With r²SCAN+rVV10, we obtain for melt-quenched amorphous Ge–Se–S (31 at.% Ge, 46 at.% Se and 23 at.% S) (remark: a learned potential made the glass; this method failed its lab check; its conductivities tend to be low) a harmonic (Allen-Feldman) thermal conductivity at 100 K of 0.128 W/m·K, a harmonic (Allen-Feldman) thermal conductivity at 150 K of 0.138 W/m·K, a harmonic (Allen-Feldman) thermal conductivity at 200 K of 0.143 W/m·K, a harmonic (Allen-Feldman) thermal conductivity at 250 K of 0.146 W/m·K, a harmonic (Allen-Feldman) thermal conductivity at 400 K of 0.149 W/m·K and a harmonic (Allen-Feldman) thermal conductivity at 500 K of 0.150 W/m·K. Calculations on melt-quenched amorphous Ge–Te–Se (40 at.% Ge, 45 at.% Te and 15 at.% Se) with r²SCAN+rVV10 (remark: a learned potential made the glass; this method failed its lab check; its conductivities tend to be low) yield a harmonic (Allen-Feldman) thermal conductivity at 100 K of 0.138 W/m·K, a harmonic (Allen-Feldman) thermal conductivity at 150 K of 0.144 W/m·K, a harmonic (Allen-Feldman) thermal conductivity at 200 K of 0.146 W/m·K, a harmonic (Allen-Feldman) thermal conductivity at 250 K of 0.148 W/m·K, a harmonic (Allen-Feldman) thermal conductivity at 400 K of 0.149 W/m·K and a harmonic (Allen-Feldman) thermal conductivity at 500 K of 0.149 W/m·K. Calculations on amorphous Nb61Si39 oxide with r²SCAN+rVV10 (remark: a learned potential made the glass; the cells have voids; this method failed its lab check; its conductivities tend to be low) yield a harmonic (Allen-Feldman) thermal conductivity at 600 K of 0.782 W/m·K. With r²SCAN+rVV10, we obtain for melt-quenched amorphous AlSiZrOx (Al:Si:Zr = 80:14:6) (remark: a learned potential made the glass; this method failed its lab check; its conductivities tend to be low) a harmonic (Allen-Feldman) thermal conductivity at 600 K of 1.65 W/m·K. With r²SCAN+rVV10, we obtain for melt-quenched amorphous In–Te (11 at.% In and 89 at.% Te) (remark: a learned potential made the glass; this method failed its lab check; its conductivities tend to be low) a harmonic (Allen-Feldman) thermal conductivity at 600 K of 0.134 W/m·K. With r²SCAN+rVV10, we obtain for melt-quenched amorphous SiAlHfOx (Si:Al:Hf = 45:42:13) (remark: a learned potential made the glass; this method failed its lab check; its conductivities tend to be low) a harmonic (Allen-Feldman) thermal conductivity at 100 K of 0.386 W/m·K, a harmonic (Allen-Feldman) thermal conductivity at 150 K of 0.561 W/m·K, a harmonic (Allen-Feldman) thermal conductivity at 200 K of 0.689 W/m·K, a harmonic (Allen-Feldman) thermal conductivity at 250 K of 0.783 W/m·K, a harmonic (Allen-Feldman) thermal conductivity at 400 K of 0.948 W/m·K and a harmonic (Allen-Feldman) thermal conductivity at 500 K of 1.01 W/m·K. With r²SCAN+rVV10, we obtain for melt-quenched amorphous Ge–Sb–Te (34 at.% Ge, 15 at.% Sb and 51 at.% Te) (remark: a learned potential made the glass; this method failed its lab check; its conductivities tend to be low) a harmonic (Allen-Feldman) thermal conductivity at 100 K of 0.153 W/m·K, a harmonic (Allen-Feldman) thermal conductivity at 150 K of 0.159 W/m·K, a harmonic (Allen-Feldman) thermal conductivity at 200 K of 0.162 W/m·K, a harmonic (Allen-Feldman) thermal conductivity at 250 K of 0.163 W/m·K, a harmonic (Allen-Feldman) thermal conductivity at 400 K of 0.164 W/m·K and a harmonic (Allen-Feldman) thermal conductivity at 500 K of 0.165 W/m·K. With r²SCAN+rVV10, we obtain for amorphous Sb48Ge5Se47 (remark: a learned potential made the glass; this method failed its lab check; its conductivities tend to be low) a harmonic (Allen-Feldman) thermal conductivity at 100 K of 0.152 W/m·K, a harmonic (Allen-Feldman) thermal conductivity at 150 K of 0.161 W/m·K, a harmonic (Allen-Feldman) thermal conductivity at 200 K of 0.164 W/m·K, a harmonic (Allen-Feldman) thermal conductivity at 250 K of 0.165 W/m·K, a harmonic (Allen-Feldman) thermal conductivity at 400 K of 0.167 W/m·K and a harmonic (Allen-Feldman) thermal conductivity at 500 K of 0.168 W/m·K.